Computed values

hexagonal SnY2N (P6_3/mmc, No. 194) | r²SCAN | interband part of Im ε(ω) at a photon energy of 3 eV 9.5 | interband part of Im ε(ω) at a photon energy of 5 eV 6.3